First-principles data

Within HSE06, Ba3SrMg2S4Br4 in Amm2 is found to have a Sr–neighbour distance averaged over the 14 closest atoms of 3.545 angstrom. ordered Li4Sr0.5Ca0.5Bi2 in #10 was studied in PBEsol, where its Sr–neighbour distance averaged over the 14 closest atoms equals 3.513 angstrom and its Ca–neighbour distance averaged over the 14 closest atoms equals 3.488 angstrom.